Relaxed structures from a DFT study of interstitial O at the threading screw (c-type) dislocation in AlN (P63mc)

They can include metastable forms and reference structures, such as a clean host or a free molecule. Learned potentials proposed many of the starting structures, and made any amorphous part.

The defect in the dipole's cell (Al336N336O, charge +2, net moment 2 μB), relaxed in r2SCAN:
673
Lattice="17.0646 -18.8737 2.4891 20.2065 18.8737 -2.4891 0 0 9.9566" pbc="T T T"
N 17.37 11.687 -1.354
N 26.635 11.659 -1.418
N 15.826 14.363 -1.384
N 20.454 11.697 -1.222
N 23.548 11.69 -1.243
N 18.902 14.416 -1.149
N 22.003 14.406 -1.081
Al 14.228 9.901 -1.028
Al 26.666 9.862 -0.861
Al 15.791 12.568 -0.865
N 20.446 17.116 -0.854
Al 15.798 7.234 -0.812
Al 17.347 9.898 -0.774
Al 25.107 7.183 -0.712
Al 20.448 9.895 -0.656
Al 23.556 9.887 -0.684
Al 18.895 12.595 -0.654
Al 25.114 12.572 -0.684
Al 18.894 7.199 -0.631
Al 21.999 7.194 -0.595
Al 22.004 12.587 -0.593
Al 17.331 15.29 -0.588
Al 17.339 4.513 -0.525
Al 23.551 4.497 -0.456
Al 20.44 4.502 -0.425
Al 20.45 15.284 -0.437
Al 18.885 1.812 -0.187
Al 21.992 1.807 -0.16
Al 25.117 1.802 -0.214
Al 28.267 1.765 -0.216
N 31.147 1.718 -0.15
N 4.912 4.518 -0.132
Al 1.793 0.885 0.044
Al 17.299 -0.877 0.137
Al 20.426 -0.881 0.133
Al 4.873 0.882 0.059
Al 32.816 0.85 0.127
Al 35.956 0.877 0.062
N 9.216 2.127 0.059
N 7.969 4.637 0.083
Al 23.539 -0.878 0.193
Al 7.884 0.93 0.215
N 32.808 4.475 0.174
N 28.182 -1.866 0.251
Al 14.104 -0.895 0.252
Al 26.624 -0.88 0.4
N 29.928 0.891 0.367
Al 10.86 1.45 0.442
N 9.594 7.221 0.401
Al 15.761 -3.577 0.534
Al 6.444 3.602 0.452
N 11.154 9.908 0.55
N 11.049 -4.519 0.599
Al 25.084 -3.573 0.596
N 11.12 4.504 0.601
N 29.778 -4.494 0.663
N 29.662 4.437 0.719
Al 7.974 6.364 0.802
N 12.698 7.204 0.767
Al 26.626 -6.286 0.917
Al 12.638 -3.56 0.856
N 31.427 -1.895 0.949
Al 29.797 -1.094 0.863
Al 31.306 3.539 0.885
Al 9.412 3.77 0.88
N 28.183 7.17 0.913
N 14.253 9.904 0.873
N 7.957 -4.523 1.044
Al 28.157 -3.618 0.994
N 26.633 9.865 1.039
N 15.806 12.61 1.031
N 12.718 1.876 1.082
N 14.241 4.52 1.123
N 15.801 7.203 1.088
N 17.354 9.902 1.125
Al 11.125 -6.31 1.187
N 9.5 -1.83 1.211
N 26.565 4.517 1.202
Al 11.104 6.313 1.169
N 25.063 7.196 1.183
N 20.444 9.899 1.245
N 23.535 9.899 1.216
N 18.903 12.614 1.245
N 25.094 12.592 1.218
Al 9.57 -9.012 1.329
Al 29.737 -6.285 1.265
N 4.897 -4.481 1.326
Al 29.771 6.252 1.304
N 18.889 7.185 1.269
N 21.982 7.187 1.306
Al 12.669 9.006 1.318
N 21.997 12.606 1.307
N 17.359 15.33 1.305
N 17.323 4.471 1.376
N 23.514 4.481 1.444
Al 9.541 -3.695 1.524
Al 31.301 -3.63 1.53
N 6.444 -1.772 1.502
N 34.384 -1.724 1.526
N 20.423 4.476 1.476
Al 28.22 8.969 1.485
Al 14.226 11.697 1.452
N 20.455 15.309 1.462
Al 8.004 -6.331 1.555
N 3.354 -1.767 1.633
N 15.721 1.747 1.622
Al 12.648 3.662 1.561
Al 14.22 6.336 1.584
Al 15.781 9.009 1.618
N 18.852 1.77 1.714
N 21.946 1.771 1.741
N 24.971 1.772 1.682
N 27.852 1.834 1.652
Al 26.632 6.322 1.689
Al 25.093 8.99 1.737
Al 26.651 11.645 1.666
Al 17.338 11.695 1.721
Al 15.781 14.395 1.671
Al 11.006 -0.976 1.791
Al 28.104 3.682 1.752
Al 17.325 6.301 1.832
Al 18.887 8.995 1.801
Al 21.992 8.995 1.844
Al 23.55 11.687 1.835
Al 6.462 -3.613 1.896
N 1.804 0.929 1.944
Al 20.433 6.298 1.94
Al 23.536 6.302 1.903
Al 20.443 11.693 1.853
Al 18.888 14.391 1.926
Al 3.355 -3.599 2.046
N 17.297 -0.929 2.032
N 20.424 -0.922 2.034
N 4.916 0.93 1.964
N 35.949 0.942 1.957
N 32.74 1.029 2.047
Al 15.756 3.607 1.954
Al 25.065 3.612 2.047
Al 22.003 14.382 1.996
N 23.54 -0.927 2.099
Al 32.809 -0.887 2.15
N 10.903 0.813 2.107
N 7.985 0.934 2.08
Al 18.868 3.604 2.114
Al 21.97 3.605 2.144
N 14.105 -0.981 2.161
Al 7.945 -0.901 2.176
Al 29.297 0.846 2.21
Al 20.452 17.072 2.222
N 18.867 -14.371 2.301
N 18.87 -3.608 2.298
N 21.989 -3.606 2.326
Al 1.802 -0.906 2.33
Al 4.907 -0.913 2.305
N 26.625 -0.932 2.282
Al 35.956 -0.9 2.302
Al 14.124 0.92 2.255
N 15.737 -14.379 2.384
N 15.751 -3.619 2.428
Al 17.299 0.911 2.377
Al 20.404 0.911 2.423
Al 23.471 0.914 2.447
Al 26.42 0.903 2.431
N 6.488 3.615 2.358
N 17.314 -11.686 2.499
N 20.428 -11.671 2.474
N 18.874 -8.985 2.525
N 17.317 -6.298 2.513
N 20.431 -6.288 2.465
N 25.102 -3.604 2.496
N 23.524 -11.629 2.6
N 15.764 -9.004 2.635
N 21.984 -8.966 2.562
N 23.549 -6.286 2.569
Al 3.364 1.784 2.637
N 14.193 -11.689 2.679
N 25.105 -8.97 2.746
N 14.209 -6.346 2.71
N 12.649 -3.707 2.743
Al 18.871 -1.781 2.709
Al 21.979 -1.782 2.741
N 29.702 -0.911 2.716
Al 6.463 1.779 2.739
Al 34.415 1.786 2.71
N 9.581 3.621 2.748
N 8.039 6.308 2.703
Al 17.318 -15.293 2.834
Al 20.419 -15.29 2.824
N 26.661 -6.283 2.817
Al 15.758 -1.775 2.777
N 31.318 3.725 2.754
N 12.637 -9.008 2.89
N 28.203 -3.593 2.888
Al 25.082 -1.78 2.889
Al 4.919 4.485 2.942
Al 14.212 -15.302 2.996
Al 18.878 -12.593 3.014
N 11.062 -11.708 3.001
Al 17.331 -4.483 2.999
Al 20.429 -4.475 2.951
Al 9.597 1.761 3.008
Al 15.776 -12.598 3.113
Al 21.972 -12.577 3.066
Al 17.335 -9.898 3.143
Al 20.43 -9.881 3.109
Al 18.883 -7.183 3.088
Al 21.979 -7.169 3.121
N 11.087 -6.318 3.087
Al 23.532 -4.474 3.051
N 11.16 6.268 3.071
Al 23.518 -9.854 3.228
N 9.532 -9.006 3.227
Al 15.793 -7.211 3.209
N 29.776 -6.262 3.166
Al 14.25 -4.555 3.212
Al 7.994 4.497 3.209
Al 32.92 4.555 3.226
N 29.742 6.292 3.204
N 12.706 8.979 3.219
Al 14.231 -9.9 3.324
Al 25.08 -7.173 3.298
Al 26.621 -4.48 3.321
Al 12.786 -1.986 3.337
Al 28.211 -1.767 3.261
Al 31.443 1.996 3.279
Al 12.669 -12.597 3.366
N 9.449 -3.751 3.384
N 31.321 -3.516 3.43
N 28.192 8.978 3.385
N 14.264 11.679 3.351
Al 26.632 -9.861 3.48
Al 12.68 -7.219 3.488
N 7.959 -6.34 3.453
N 12.698 3.514 3.465
N 14.249 6.279 3.479
Al 9.567 7.196 3.473
N 15.807 8.983 3.516
Al 11.119 -9.915 3.629
Al 28.188 -7.17 3.594
N 11.034 -1.346 3.616
N 28.066 3.81 3.6
N 26.592 6.347 3.589
N 25.073 8.999 3.637
Al 11.121 9.896 3.628
N 17.368 11.682 3.618
N 26.636 11.665 3.567
N 15.844 14.371 3.558
Al 11.122 -4.535 3.685
Al 29.731 -4.476 3.745
Al 11.088 4.495 3.691
N 17.345 6.272 3.731
N 18.903 8.979 3.701
N 21.992 8.986 3.746
N 23.546 11.701 3.736
Al 9.566 -7.223 3.843
N 6.438 -3.579 3.802
N 29.661 1.547 3.77
N 15.789 3.564 3.847
Al 29.776 4.515 3.793
N 20.439 6.275 3.84
N 23.527 6.281 3.805
N 20.455 11.695 3.755
N 18.912 14.402 3.828
N 3.345 -3.571 3.946
Al 12.662 7.201 3.856
N 22.009 14.408 3.897
N 7.94 -0.869 4.029
N 32.839 -0.809 4.041
N 18.884 3.574 4.012
N 21.977 3.574 4.044
N 25.069 3.584 3.956
Al 28.217 7.194 3.979
Al 14.226 9.891 3.952
Al 9.361 -2.03 4.101
Al 31.192 -1.745 4.131
Al 26.661 9.872 4.119
Al 15.794 12.572 4.1
N 20.463 17.11 4.124
Al 7.971 -4.597 4.164
N 1.806 -0.876 4.229
N 4.903 -0.879 4.205
N 35.968 -0.867 4.197
N 14.167 0.859 4.159
Al 14.221 4.521 4.18
Al 15.779 7.205 4.163
Al 17.34 9.889 4.201
N 17.319 0.875 4.271
N 20.426 0.881 4.322
N 23.518 0.884 4.349
N 26.552 0.886 4.287
Al 27.96 2.071 4.268
Al 26.587 4.622 4.329
Al 18.883 7.196 4.346
Al 25.079 7.229 4.271
Al 20.443 9.894 4.322
Al 23.546 9.902 4.296
Al 18.896 12.586 4.323
Al 25.116 12.581 4.293
Al 4.904 -4.503 4.403
Al 21.986 7.2 4.385
Al 22.003 12.591 4.386
Al 17.346 15.268 4.39
N 3.403 1.812 4.537
Al 12.684 1.903 4.451
Al 17.321 4.505 4.453
Al 23.528 4.51 4.519
Al 20.456 15.28 4.54
Al 6.462 -1.81 4.624
N 18.901 -1.808 4.609
N 22.02 -1.804 4.643
Al 34.377 -1.792 4.581
N 6.56 1.806 4.64
N 34.505 1.841 4.598
Al 20.429 4.503 4.553
N 17.321 -15.254 4.733
N 20.436 -15.259 4.725
Al 3.358 -1.807 4.714
N 15.817 -1.821 4.672
Al 15.751 1.812 4.658
N 25.178 -1.793 4.795
Al 18.868 1.812 4.788
Al 21.969 1.815 4.83
Al 25.053 1.83 4.816
N 4.959 4.5 4.846
N 14.207 -15.239 4.887
N 18.885 -12.572 4.914
N 17.335 -4.503 4.898
N 20.449 -4.491 4.852
N 9.846 1.777 4.92
N 15.77 -12.567 5.012
N 21.997 -12.568 4.968
N 17.333 -9.889 5.043
N 20.443 -9.877 5.01
N 18.888 -7.188 4.989
N 22.003 -7.178 5.022
N 23.575 -4.485 4.954
Al 1.841 0.887 5.021
Al 4.957 0.88 5.036
Al 36.032 0.886 5.036
Al 17.322 -17.086 5.127
N 23.553 -9.871 5.128
N 15.788 -7.22 5.108
N 14.261 -4.606 5.113
N 12.941 -2.08 5.146
Al 17.361 -0.882 5.114
Al 20.451 -0.882 5.113
Al 8.159 0.896 5.126
N 31.703 2.151 5.088
N 8.086 4.499 5.095
N 32.948 4.649 5.12
N 14.216 -9.873 5.221
N 25.118 -7.184 5.198
N 26.693 -4.486 5.218
N 28.422 -1.744 5.228
Al 23.565 -0.876 5.175
Al 33.024 0.931 5.183
N 12.664 -12.526 5.252
Al 14.324 -0.937 5.294
Al 18.885 -14.391 5.378
N 26.669 -9.885 5.379
N 12.653 -7.212 5.39
Al 18.894 -3.577 5.378
Al 21.996 -3.574 5.406
Al 26.721 -0.85 5.357
N 9.615 7.2 5.37
Al 15.789 -14.387 5.466
N 11.093 -9.895 5.53
N 28.228 -7.191 5.494
Al 20.439 -6.274 5.544
Al 15.797 -3.599 5.492
Al 11.229 -1.445 5.531
Al 30.013 1.576 5.506
Al 6.493 3.578 5.451
N 11.154 9.891 5.527
Al 17.341 -11.691 5.578
Al 20.435 -11.684 5.551
Al 18.889 -8.983 5.602
Al 21.983 -8.972 5.642
Al 17.343 -6.286 5.588
Al 23.541 -6.27 5.648
N 11.113 -4.512 5.588
N 29.802 -4.503 5.64
Al 25.103 -3.567 5.582
N 11.209 4.512 5.579
Al 23.524 -11.672 5.685
Al 15.8 -8.998 5.716
N 9.541 -7.209 5.744
N 29.785 4.47 5.692
Al 14.247 -11.668 5.753
Al 25.085 -8.975 5.824
Al 14.265 -6.347 5.803
Al 9.608 3.541 5.781
Al 8.025 6.294 5.768
N 12.708 7.202 5.753
Al 26.641 -6.278 5.892
Al 12.798 -3.749 5.912
Al 28.205 -3.575 5.935
N 9.433 -1.948 5.934
Al 31.517 3.787 5.92
N 28.198 7.178 5.883
N 14.259 9.889 5.851
Al 12.682 -9.001 5.969
N 26.646 9.881 6.019
N 15.835 12.557 6.001
Al 11.132 -11.683 6.085
N 7.974 -4.55 6.065
N 31.366 -1.806 6.054
N 14.285 4.52 6.064
N 15.816 7.203 6.059
N 17.367 9.886 6.1
Al 11.132 -6.315 6.153
Al 29.74 -6.291 6.249
N 28.169 1.865 6.169
N 26.639 4.506 6.229
Al 11.115 6.303 6.16
N 18.902 7.182 6.247
N 25.087 7.189 6.173
N 20.453 9.895 6.224
N 23.545 9.897 6.197
N 18.913 12.603 6.225
N 25.103 12.6 6.194
Al 9.574 -9.002 6.304
N 4.905 -4.47 6.304
N 12.787 1.844 6.293
Al 29.791 6.277 6.273
N 21.995 7.182 6.286
Al 12.673 9.001 6.299
N 22.005 12.605 6.286
N 17.369 15.3 6.297
N 17.348 4.482 6.354
N 23.548 4.466 6.421
Al 14.235 11.678 6.426
N 20.462 15.307 6.439
Al 8.012 -6.343 6.547
Al 9.556 -3.663 6.488
Al 31.323 -3.64 6.475
N 34.433 -1.771 6.479
N 6.502 -1.745 6.526
Al 29.793 -1.027 6.527
N 20.446 4.473 6.455
Al 14.24 6.334 6.55
Al 28.229 8.977 6.46
N 3.372 -1.765 6.616
N 15.819 1.781 6.559
Al 12.703 3.71 6.562
Al 15.79 9.003 6.594
Al 26.668 11.668 6.642
N 18.895 1.773 6.69
N 22.007 1.77 6.729
N 25.149 1.752 6.71
Al 28.223 3.629 6.685
Al 26.667 6.32 6.689
Al 25.107 8.993 6.718
Al 17.356 11.67 6.702
Al 15.825 14.309 6.672
Al 17.338 6.306 6.812
Al 18.898 8.989 6.781
Al 22.002 8.992 6.824
Al 20.453 11.688 6.833
Al 23.56 11.689 6.813
Al 6.478 -3.604 6.871
N 1.829 0.928 6.921
N 4.947 0.933 6.931
N 36 0.933 6.94
Al 15.787 3.624 6.93
Al 20.445 6.295 6.92
Al 23.552 6.294 6.881
Al 18.903 14.381 6.907
N 17.358 -17.054 7.024
Al 3.362 -3.597 7.027
N 17.346 -0.925 7.019
N 20.455 -0.921 7.014
N 30.09 0.709 7.046
Al 11.436 0.857 6.967
N 32.961 0.914 7.044
N 8.15 0.991 7.045
Al 25.112 3.608 7.038
Al 22.01 14.382 6.974
Al 8.135 -0.943 7.112
N 23.583 -0.925 7.071
Al 32.898 -0.924 7.099
Al 18.889 3.607 7.091
Al 21.997 3.603 7.129
N 11.343 -0.864 7.24
N 14.297 -0.917 7.16
Al 20.453 17.071 7.2
N 18.898 -14.369 7.279
N 18.885 -3.606 7.278
N 22.001 -3.603 7.305
Al 1.815 -0.907 7.308
Al 4.935 -0.909 7.277
N 26.773 -0.938 7.262
Al 35.974 -0.91 7.276
Al 14.343 0.913 7.253
N 6.497 3.625 7.346
N 15.79 -14.354 7.364
N 20.439 -6.29 7.444
N 15.768 -3.61 7.398
Al 17.353 0.916 7.359
Al 20.447 0.913 7.402
Al 23.567 0.915 7.422
Al 26.775 0.968 7.386
N 17.333 -11.673 7.479
N 20.447 -11.677 7.453
N 18.884 -8.983 7.504
N 21.996 -8.978 7.542
N 17.325 -6.292 7.49
N 23.554 -6.287 7.548
N 25.12 -3.597 7.478
N 23.56 -11.674 7.581
N 15.775 -8.976 7.617
Al 3.378 1.785 7.611
N 14.235 -11.63 7.655
N 25.108 -8.988 7.722
N 14.209 -6.299 7.707
Al 18.897 -1.779 7.692
Al 22.007 -1.776 7.718
Al 6.484 1.773 7.673
Al 34.465 1.773 7.712
N 9.594 3.724 7.667
N 8.033 6.356 7.659
Al 17.351 -15.289 7.814
Al 20.451 -15.293 7.801
N 26.656 -6.316 7.788
N 28.201 -3.682 7.828
N 12.671 -3.61 7.795
Al 15.806 -1.781 7.79
Al 25.129 -1.755 7.842
N 31.344 3.584 7.784
N 12.645 -8.98 7.871
Al 20.439 -4.475 7.929
Al 31.377 1.714 7.899
Al 4.917 4.488 7.925
Al 14.262 -15.27 7.952
Al 18.892 -12.59 7.993
Al 21.99 -12.591 8.047
N 11.093 -11.672 7.991
Al 17.338 -4.479 7.974
Al 23.54 -4.47 8.028
Al 15.795 -12.579 8.089
Al 17.341 -9.886 8.122
Al 20.437 -9.884 8.088
Al 18.887 -7.181 8.066
Al 21.985 -7.175 8.098
N 11.085 -6.275 8.055
N 29.775 -6.305 8.148
Al 12.662 -1.747 8.062
Al 7.99 4.562 8.14
N 11.155 6.314 8.062
Al 23.53 -9.882 8.203
N 9.538 -8.983 8.206
Al 15.794 -7.185 8.194
Al 14.255 -4.493 8.233
Al 9.425 1.997 8.205
Al 32.914 4.478 8.243
N 29.735 6.218 8.177
N 12.707 8.997 8.199
Al 14.245 -9.863 8.307
Al 25.076 -7.191 8.276
Al 26.612 -4.525 8.288
O 29.839 -1.501 8.271
N 14.263 11.687 8.327
Al 12.728 -12.513 8.358
N 7.99 -6.291 8.443
N 31.404 -3.719 8.363
N 9.538 -3.535 8.403
Al 28.118 -1.94 8.37
N 12.799 3.76 8.423
N 14.286 6.34 8.449
N 28.195 8.95 8.362
Al 26.633 -9.88 8.456
Al 12.678 -7.19 8.463
Al 9.558 7.218 8.455
N 15.817 9.004 8.495
Al 11.126 -9.889 8.612
Al 28.182 -7.192 8.575
N 11.204 1.43 8.631
N 28.192 3.423 8.596
N 26.644 6.251 8.581
N 25.09 8.969 8.615
Al 11.119 9.903 8.607
Al 11.145 -4.494 8.664
Al 29.747 -4.525 8.715
Al 11.106 4.537 8.66
N 17.356 6.284 8.714
N 18.908 8.982 8.681
N 21.997 8.981 8.724
Al 9.578 -7.201 8.832
N 6.448 -3.564 8.767
N 15.807 3.587 8.836
Al 29.789 4.427 8.776
N 20.448 6.274 8.819
N 23.54 6.266 8.779
Al 12.673 7.22 8.824
N 3.353 -3.571 8.926
N 25.085 3.556 8.926
N 32.885 -0.892 8.969
N 8.06 -0.845 9.043
N 18.896 3.575 8.99
N 21.991 3.571 9.026
Al 28.23 7.163 8.972
Al 8.014 -4.521 9.115
Al 31.431 -2.017 9.062
N 14.282 0.909 9.119
N 1.804 -0.876 9.207
N 4.914 -0.872 9.173
N 35.965 -0.876 9.176
Al 12.861 2.054 9.154
Al 14.274 4.609 9.179
Al 9.56 -1.878 9.304
N 17.337 0.884 9.259
N 20.438 0.881 9.298
N 23.55 0.872 9.309
N 26.711 0.859 9.293
Al 26.676 4.472 9.274
Al 4.918 -4.498 9.381
N 3.34 1.816 9.51
Al 6.489 -1.806 9.558
N 18.859 -1.802 9.593
N 21.996 -1.802 9.619
Al 34.396 -1.81 9.574
N 6.402 1.83 9.568
N 34.357 1.802 9.615
N 17.331 -15.257 9.715
N 20.445 -15.257 9.701
Al 3.364 -1.806 9.687
N 15.691 -1.797 9.693
N 25.125 -1.802 9.743
Al 15.792 1.827 9.679
N 20.431 -4.487 9.83
N 14.218 -15.262 9.857
N 18.882 -12.569 9.893
N 21.995 -12.565 9.947
N 17.299 -4.488 9.878
N 23.557 -4.488 9.929
N 15.766 -12.57 9.99
N 17.321 -9.88 10.022
N 20.436 -9.873 9.988
N 18.873 -7.181 9.968
N 21.992 -7.174 9.998
Al 17.342 -17.089 10.108
N 23.544 -9.859 10.101
N 15.756 -7.188 10.092
N 14.169 -4.492 10.122
N 12.383 -1.736 10.053
N 14.205 -9.883 10.206
N 25.106 -7.187 10.176
N 26.664 -4.514 10.191
N 12.657 -12.582 10.258
Al 15.785 -14.392 10.437
Al 18.887 -14.389 10.357
N 26.664 -9.871 10.356
N 12.633 -7.205 10.362
Al 18.872 -3.574 10.355
Al 21.982 -3.573 10.382
Al 20.43 -11.681 10.53
N 11.086 -9.915 10.511
N 28.22 -7.188 10.476
Al 20.428 -6.27 10.521
Al 17.334 -11.688 10.555
Al 18.88 -8.978 10.581
Al 21.975 -8.965 10.618
Al 17.327 -6.276 10.57
Al 23.531 -6.27 10.625
Al 14.238 -11.686 10.74
Al 23.516 -11.654 10.656
Al 15.783 -8.986 10.695
N 9.536 -7.215 10.73
Al 25.077 -8.971 10.801
Al 14.22 -6.294 10.775
Al 12.672 -9.002 10.948
Al 11.119 -11.715 11.06
N 17.296 -17.062 12.008
